Calculated properties

The reaction Ge-H* + Hf(NMe2)4 → Ge-Hf(NMe2)3* + HNMe2 (ligand exchange on a hydrogen-ended surface) on H-saturated Ge(100)-(2×1) dimer surface, one H per dimer atom (1.28 nm² supercell) was studied in HSE06-D3(BJ)//r2SCAN+rVV10 (remark: not checked against measurements), where its activation barrier (from the adsorbed state) equals 0.31 eV, its transition-state energy (relative to the separated reactants) equals -0.52 eV, its reverse barrier (from the adsorbed products) equals 0.57 eV and its overall barrier (largest rise from any state to a later one, desorption included) equals 0.33 eV.

Within r2SCAN+rVV10//rev-vdW-DF2, HCN(a) → CN(a) + H(a) on the Rh(211) facet (remark: the same calculation in rev-vdW-DF2 missed its lab check; the slab's lower magnetic state isn't used) is found to have an activation barrier from the adsorbed reactant of 0.35 eV and an energy of the transition state relative to the gas-phase reactant of -2.20 eV.

Within rev-vdW-DF2, SiHN(CH3)2(ads) → N(CH3)2(ads) + SiH(ads) on hexagonal MoSi2(10-11) (Si termination) is found to have a N-Si distance in the transition state (breaking bond) of 2.58 Å, a magnitude of the transition state's imaginary frequency (rigid slab) of 32 cm-1, a net Bader charge on the adsorbate in the transition state of -0.62 e and a zero-point correction to the forward barrier of -0.05 eV.

Within rev-vdW-DF2, a vacancy of Se beside a vacancy of Se in the same plane in free-standing monolayer InSe (remark: such values missed their lab check) is found to have a transition level above valence band (+2/+1) of -0.27 eV, a transition level below conduction band (+2/+1) of 1.74 eV, a transition level relative to the vacuum level (+2/+1) of -6.43 eV, a transition level above valence band (+1/0) of 0.16 eV, a transition level below conduction band (+1/0) of 1.30 eV and a transition level relative to the vacuum level (+1/0) of -5.99 eV.